Simulation summary

## α-cristobalite SiO2(101) surface with 4.9 single silanol groups per nm², band of the O-H stretch of weakly hydrogen-bonded OH bonded to Si (4 modes per cell) at the reacting site before the step O-MoOCl3* + NH3 → O-MoOCl2(NH2)* + HCl (earlier: MoOCl4 binds at O-H and loses Cl as HCl), 1.6 nm² surface cell
DFT-PBEsol results
remark: not checked against measurements; rough, from few k-points
absolute IR intensity A per cell (E ∥ surface, both directions summed): 1200 km/mol

## (2×1)-reconstructed Si(100) surface with each dimer atom capped by a single H, band of the symmetric C-H stretch of CH3 bonded to C (6 modes per cell) at the reacting site after the step Si-H* + Mo(NtBu)2(NMe2)2 → Si-Mo(NtBu)2(NMe2)* + HNMe2, 1.2 nm² surface cell
rev-vdW-DF2 results
remark: not checked against measurements; the product may have lower forms
surface-normal component of the infrared intensity per cell: 37 km/mol